- In<sub>2</sub>Ni<sub>2</sub>Ca (space group I4/mmm), (100) surface plane, 6.5 Å thick film: v2-sregTM theoretical electronic band gap 0.00 eV
- YGe (space group C2/c), neutral C interstitial, 32-atom cell, Ge-rich: PBEsol energy of formation 1.87 eV
- Zr<sub>2</sub>HfSTe<sub>5</sub> (space group Cm), freestanding sheet, 2 layers thick: rev-vdW-DF2 WF 5.10 eV
- Pt2Pd2Ni5 (space group C2/m): N12 net magnetic moment μ 0.50 Bohr magnetons per atom
- YLaGeSe (space group R3m), (11-20) surface plane, 4.2 Å thick film: HSE06 theoretical minimum direct band gap 1.071 eV
- SnPt<sub>4</sub>Zr<sub>4</sub>GeSi<sub>2</sub> (space group Pm): r2SCAN+rVV10 volume per atom 19.6 A^3/atom
- stishovite (SiO<sub>2</sub>), (100) surface plane, 6.3 Å thick film: LDA (remark: doubtful: it includes the strain energy of another functional's geometry) specific surface energy 1.66 J m-2; vs experiment: SiO2 (phase not stated): mean surface energy 0.287 J/m² (surface free energy in vacuo)
- TiScSrBaO<sub>6</sub> (space group F-43m): OFR2 density of states within about 0.4 eV of the Fermi energy 0.605 states/eV per atom
- Ni8N (space group Fm-3m): MACE-MPA-0 (machine-learned potential) shear modulus (VRH average) 84.39 GPa, modulus of elasticity (Hill average) 224.7 GPa, c<sub>11</sub> 301.9 GPa, c<sub>12</sub> 181.8 GPa, c<sub>44</sub> 106.0 GPa, Poisson's ratio ν<sub>H</sub> in the Hill approximation 0.331
- SnGa<sub>2</sub>Pt<sub>7</sub> (space group I4/mmm): r²SCAN volume per atom 16.4 A^3/atom
- HfGeO<sub>4</sub> (space group P-42<sub>1</sub>m), (100) surface plane, 11.6 Å thick film: rSCAN valence band maximum below the vacuum level 7.86 eV
- IrBi2 (space group C2/m), (110) surface, 7.8 Å film: PBEsol density of states within about 0.2 eV of the Fermi energy 0.583 states/eV per atom
- Nb<sub>2</sub>TaTiC<sub>3</sub> (space group R3m), (11-20) surface plane, 6.2 Å thick film: HSE06 (remark: doubtful: it includes the strain energy of another functional's geometry) specific surface energy 3.52 J m-2
- K2Li2ThS4 (space group C2/m), Se substituting for S (next to 1 Li), 1 in 16: HSE06 length of lattice vector a 14.98 Å, b-axis lattice constant 4.159 Å, unit-cell edge length c 7.590 Å, mean dopant–nearest-neighbour distance 2.566 Å, relative change in volume per atom 0.811 %
- GaInMg<sub>5</sub>Ca (space group C2/c): HSE06 density of states within about 0.4 eV of the Fermi energy 0.283 states/eV per atom
- DyAgAu₄ (space group I4̄m2): r²SCAN density of states within about 0.4 eV of the Fermi energy 1.038 states/eV per atom, spin polarisation near the Fermi level -57.20 %, largest atomic spin magnetic moment 4.552 μB
- RuCs<sub>2</sub>O<sub>2</sub>Cl<sub>4</sub> (space group I4/mmm), (101) surface plane, 11.6 Å thick film: PBEsol CBM depth below vacuum 4.61 eV
- TiCo2Al2 (space group I4/mmm), Pb substituting for Al, 1 in 10: PBEsol length of lattice vector a 2.780 Å, unit-cell edge length c 17.30 Å, average distance from the impurity site to the 13 nearest atoms 2.814 Å, relative change in volume per atom 2.879 %
- Rh<sub>3</sub>YP (space group I4mm), (100) surface plane, 3.9 Å thick film: SG4 (remark: doubtful: it includes the strain energy of another functional's geometry) specific surface energy 1.89 J m-2
- Hf<sub>5</sub>Si<sub>3</sub> (space group P6<sub>3</sub>/mcm), hafnium-site indium (15-fold site), 1 of 20 replaced: OFR2 density of states within about 0.4 eV of the Fermi energy 0.512 states/eV per atom
- AlInNSb (space group P3m1), (11-20) surface plane, 3.9 Å thick film: vdW-DF-cx specific surface energy 0.40 J m-2
- Mo2N3 (space group Cm): PBEsol (remark: without LO-TO splitting) maximum zone-center phonon frequency (no LO-TO splitting) 799 cm^-1
- hexagonal MgB<sub>2</sub>: r2SCAN+SOC density of states within about 0.4 eV of the Fermi energy 0.213 states/eV per atom
- In<sub>4</sub>S<sub>2</sub>Se<sub>3</sub>Te, neutral selenium-site vacancy (site 2 of 3) in a sheet, cell size N<sub>atoms</sub> = 20: HSE06 z<sub>max</sub> − z<sub>min</sub> of the atomic positions 6.932 Å, average outward movement of the atoms coordinating the defect site -0.103 Å, largest atomic shift in the host crystal 0.506 Å
- PdTiTe<sub>4</sub> (space group P-3m1), titanium-site tin, 1 of 4 replaced: vdW-DF2 density of states within about 0.4 eV of the Fermi energy 0.455 states/eV per atom
- Zn7SeTe6 (space group R3m), neutral Te vacancy (site 1 of 6), 42-atom cell, from the pure elements: PBEsol energy of formation 3.15 eV
- Zn<sub>3</sub>Co<sub>2</sub>Sc<sub>3</sub> (space group P-62m), neutral native zinc interstitial, 24-atom supercell, elemental reference states: HSE06 (remark: doubtful: it includes the strain energy of another functional's geometry) energy of formation 0.13 eV
- Ga<sub>6</sub>Y<sub>2</sub>La (space group P-31m), gallium-site germanium, 1 of 18 replaced: r2SCAN+SOC (remark: doubtful: it includes the strain energy of another functional's geometry) substitutional energy -0.11 eV
- AlCuPt<sub>2</sub> (space group I4/mmm), (100) surface plane, 4.0 Å thick film: LDA WF 5.39 eV
- SnGeS2Se2 (space group P21/m), Ga substituting for Sn, 1 in 4: r²SCAN (remark: doubtful: the moment doesn't fit the electron count, so bands are partly filled on this k-mesh) theoretical largest spacing between adjacent energy levels near the Fermi level 0.307 eV, theoretical electronic gap between occupied and empty levels 0.000 eV
- Ta<sub>3</sub>B<sub>4</sub> (space group Immm), tantalum-site molybdenum (12-fold site), 1 of 15 replaced: AM05 density of states within about 0.4 eV of the Fermi energy 0.288 states/eV per atom
- Fe<sub>2</sub>CsS<sub>3</sub> (space group C2/m): TASK largest atomic spin magnetic moment 3.027 μB